Simulation summary

ZnTe (F-43m), vacancy of Zn, in its lowest form at each charge by DFT-r2SCAN (remark: not checked against measurements) => elastic dipole P at charge -2, Fermi level at the valence band maximum, with P_ij = P δ_ij (positive for expansion of the host) -5.3 eV